Crystal; Symmetry; Case; Method; Remark; Ordinary low-field Hall coefficient R_H at 295 K (negative for electrons) [×10⁻¹⁰ m³/C]
Li2MgPb; Fm-3m; r2SCAN structure; LAK + Boltzmann transport with a constant relaxation time; "the same calculation in r2SCAN missed its lab check on Hall coefficients for a constant mean free path; the mean Hall coefficient's sign depends on the scattering that is assumed"; -1.23